Simulation summary

We ran r2SCAN on an ordinary Ge-Ge bond near the interface between GeO2 and Ge(001) (model 2) (0.3 Å into the Ge from interface 1, at a site bonded to 3 Ge + 1 O) (remark: one site in one model; one charge is only metastable; the same calculation in HSE06 missed its lab check) and found that its transition level above valence band of Ge (+2/0) is -1.05 eV.

When an O vacancy with added N near the Al2O3/Ge(001) interface (0.4 Å into the amorphous Al2O3 from interface 1, the upper (001) face of Ge against Al2O3) is calculated with HISS (remark: one site in one model; the same calculation in HSE06 missed its lab check), the transition level above valence band of Ge (+1/0) is 0.03 eV and the transition level above valence band of Ge (0/-1) is 0.31 eV.